First-principles data

Compound, Space group, System, Method, Remark, Density of states within about 0.2 eV of the Fermi energy [states/eV per atom]
TaNb₂VN₄(112̄0), "P6̄m2, #187", 5.8 Å film, EV93, doubtful, 0.519